First-principles data

one added water molecule (whole or as two hydroxyls) in amorphous InGaZnO4, charge 0, as two hydroxyls, with O bonded to Zn at 2.03 Å, Zn at 2.20 Å, In at 2.29 Å, and O bonded to In at 2.18 Å, In at 2.19 Å by r2SCAN meta-GGA (remark: a learned potential made the glass) => maximum harmonic wavenumber ν̃_max of the defect atoms, host held fixed 3542 cm⁻¹, mean Bader atomic charge QB of the specified O atoms -1.27 e